Relaxed structures from a DFT study of Al(C2H5)3 adsorbed on Al-terminated Al3Ti(110) precovered with 5.0 C2H5 per nm²

They can include metastable forms and reference structures, such as a clean host or a free molecule. Learned potentials proposed many of the starting structures, and made any amorphous part.

A slab (Al67C20H50Ti18), relaxed in rev-vdW-DF2 with the first 48 atoms held:
155
Lattice="10.842 0 0 -2.7105 12.9145 0 0 0 32.5" pbc="T T F"
Al 1.355 2.152 6
Al 4.066 2.152 6
Al 6.776 2.152 6
Al 9.487 2.152 6
Al -1.355 6.457 6
Al 1.355 6.457 6
Al 4.066 6.457 6
Al 6.776 6.457 6
Al -1.355 10.762 6
Al 1.355 10.762 6
Al 4.066 10.762 6
Al 6.776 10.762 6
Al 0 0 7.355
Ti 2.711 0 7.355
Al 5.421 0 7.355
Ti 8.132 0 7.355
Ti 0 4.305 7.355
Al 2.71 4.305 7.355
Ti 5.421 4.305 7.355
Al 8.132 4.305 7.355
Al 0 8.61 7.355
Ti 2.711 8.61 7.355
Al 5.421 8.61 7.355
Ti 8.131 8.61 7.355
Al 1.355 2.152 8.71
Al 4.066 2.152 8.71
Al 6.776 2.152 8.71
Al 9.487 2.152 8.71
Al -1.355 6.457 8.71
Al 1.355 6.457 8.71
Al 4.066 6.457 8.71
Al 6.776 6.457 8.71
Al -1.355 10.762 8.71
Al 1.355 10.762 8.71
Al 4.066 10.762 8.71
Al 6.776 10.762 8.71
Ti 0 0 10.066
Al 2.711 0 10.066
Ti 5.421 0 10.066
Al 8.132 0 10.066
Al 0 4.305 10.066
Ti 2.71 4.305 10.066
Al 5.421 4.305 10.066
Ti 8.132 4.305 10.066
Ti 0 8.61 10.066
Al 2.711 8.61 10.066
Ti 5.421 8.61 10.066
Al 8.131 8.61 10.066
Al 6.782 6.455 11.292
Al 1.373 2.164 11.366
Al 4.078 2.153 11.402
Al 6.776 2.155 11.359
Al 1.361 6.436 11.44
Al 9.478 6.442 11.445
Al -1.375 10.773 11.375
Al 6.787 10.781 11.353
Al 9.488 2.163 11.456
Al 4.089 6.482 11.46
Al 1.33 10.728 11.468
Al 4.064 10.771 11.465
Ti 8.14 0.031 12.745
Ti 0.022 4.282 12.737
Ti 5.448 4.309 12.749
Ti 8.11 8.588 12.697
Ti 2.705 0.012 12.764
Ti 2.705 8.604 12.775
Al -0.007 0.127 12.903
Al 8.16 4.266 12.925
Al 2.743 4.395 12.919
Al -0.027 8.552 12.98
Al 5.409 8.685 12.974
Al 2.71 12.794 13.014
Al 6.765 6.461 13.864
Al 6.748 2.117 13.976
Al 1.407 2.195 14.008
Al 4.074 2.161 14.049
Al -1.395 10.829 14.012
Al 6.831 10.857 13.989
Al 9.431 6.446 14.243
Al 1.346 6.446 14.259
Al 4.119 6.567 14.281
Al 1.291 10.719 14.293
Al 4.161 10.817 14.347
Al 9.509 2.262 14.383
C 8.281 10.878 15.792
H 0.762 4.608 15.881
H 2.477 4.899 15.944
H 0.062 9.208 15.905
C 1.503 5.411 16.043
H 7.316 10.38 16.045
H 10.357 0.011 16.135
C 0.945 9.838 16.122
H 7.995 5.631 16.231
C 8.981 6.134 16.205
H 5.826 8.528 16.16
H -1.857 10.129 16.205
C 4.27 6.991 16.264
H 1.761 9.109 16.269
C 9.14 2.323 16.387
C 3.951 10.961 16.365
H 3.134 11.702 16.441
H -1.47 12.671 16.383
H 8.362 3.103 16.497
H 3.417 7.652 16.485
C -2.459 12.211 16.527
H 8.628 1.373 16.616
H 9.686 5.376 16.579
H 6.405 6.93 16.673
C 5.561 7.631 16.748
H 8.263 8.128 16.739
H 3.537 10.011 16.735
H 4.093 6.052 16.813
H 5.614 12.297 16.874
C 8.969 7.369 17.106
H 0.314 1.949 17.203
H -0.883 7.845 17.156
H 0.031 11.498 17.239
C 5.099 11.409 17.267
C 10.268 2.572 17.395
H -0.236 3.616 17.376
C 0.712 10.65 17.399
H 5.85 10.615 17.397
C 1.359 5.986 17.456
H 1.925 6.916 17.607
H 8.207 12.103 17.61
H 0.314 6.202 17.707
H 5.5 7.944 17.807
H 1.648 11.065 17.794
H 8.671 7.125 18.142
H 1.726 5.26 18.204
H 0.273 10.025 18.197
H 4.739 11.665 18.279
H 9.941 2.359 18.428
H 2.821 2.836 20.012
H 1.287 3.656 20.349
C 2.204 3.263 20.819
H 3.266 5.165 20.929
H 1.9 2.422 21.463
C 2.968 4.342 21.606
H 4.781 1.309 21.956
H 5.446 6.822 22.045
H 2.284 4.831 22.329
Al 4.564 3.774 22.628
H 7.173 1.886 22.669
C 4.986 1.86 22.893
H 6.788 4.916 23.091
C 5.414 6.608 23.124
C 6.41 1.549 23.389
C 5.755 5.138 23.42
H 4.401 6.87 23.467
H 6.576 0.472 23.553
H 4.244 1.456 23.612
H 6.111 7.308 23.613
H 6.628 2.06 24.34
H 5.783 4.97 24.514
